Computed values

binary-encounter-Bethe (BEB) theory on G0W0 levels//ωB97X-D3(BJ) gives gaseous BPhCl2 (name: dichloro(phenyl)borane) (remark: this method missed its lab check) a peak total electron-impact ionization cross section of 22.1 Å².

binary-encounter-Bethe (BEB) theory on Hartree-Fock orbitals with an ωB97M-V threshold predicts that gaseous InMe2(NH2) (name: amidodimethylindium) (remark: this method missed its lab check) has a peak total electron-impact ionization cross section of 12.9 Å².

binary-encounter-Bethe (BEB) theory on G0W0 levels//ωB97X-D3(BJ) predicts that gaseous VBr (name: vanadium monobromide) (remark: not checked against measurements) has a peak total electron-impact ionization cross section of 9.44 Å² and an electron energy at the peak of the ionization cross section of 64 eV.

binary-encounter-Bethe (BEB) theory on G0W0 levels//ωB97X-D3(BJ) gives gaseous TaCl2(NH2) (name: amidodichlorotantalum) (remark: not checked against measurements; a ground state's spin is unsure; spin-contaminated) a peak total electron-impact ionization cross section of 15.3 Å² and an electron energy at the peak of the ionization cross section of 67 eV.

binary-encounter-Bethe (BEB) theory on G0W0 levels//ωB97X-D3(BJ) gives gaseous Mo(C6H6)(CO)3 (name: (benzene)tricarbonylmolybdenum) (remark: not checked against measurements) a peak total electron-impact ionization cross section of 29.8 Å² and an electron energy at the peak of the ionization cross section of 77 eV.

binary-encounter-Bethe (BEB) theory on Hartree-Fock orbitals with an ωB97M-V threshold predicts that gaseous BS (name: boron monosulfide) (remark: this method missed its lab check) has a peak total electron-impact ionization cross section of 5.46 Å².

binary-encounter-Bethe (BEB) theory on Hartree-Fock orbitals with an ωB97M-V threshold gives gaseous Sb(tBu)Cl2 (name: (tert-butyl)dichloroantimony) (remark: this method missed its lab check) a peak total electron-impact ionization cross section of 20.5 Å².

binary-encounter-Bethe (BEB) theory on Hartree-Fock orbitals with an ωB97M-V threshold predicts that gaseous Zn(SH) (name: (sulfanyl)zinc) (remark: this method missed its lab check) has a peak total electron-impact ionization cross section of 7.45 Å².